formula  space group  system  method  remark  result
Fe12Pt2SiGe  I4/mmm, tetragonal  -  MACE-MPA-0 (machine-learned potential)  -  formation energy -0.11 eV/atom
NiAl5(100) surface  Cmmm, orthorhombic  3.9 Å film  PBE  -  mean distance to the nearest neighbour 2.539 Å; distance between the film's outermost nuclei 2.902 Å; shortest distance between two atoms 2.421 Å
zinc-blende GaP  F-43m, cubic  neutral O interstitial, 32-atom cell, Ga-rich  LDA  doubtful: it includes the strain energy of another functional's geometry  formation energy -1.48 eV
Au2Cu  P-3m1, trigonal  -  PBE  -  density of states within about 0.2 eV of the Fermi level 0.283 states/eV per atom; mean Fermi velocity 11.49 10⁵ m/s
ScInAlN3(11-20) surface  P3m1, trigonal  9.4 Å film  PBEsol  -  surface energy 2.16 J/m2
CaZn2P2  P-3m1, trigonal  -  HSE06  -  calculated band gap 1.52 eV
MgSnBi2(11-20) surface  R3m, rhombohedral  7.3 Å film  PBE  -  density of states within about 0.2 eV of the Fermi level 0.691 states/eV per atom
Pt3Pd2(001) surface  C2/m, monoclinic  8.7 Å film  EAM (force field)  -  surface energy 2.03 J/m2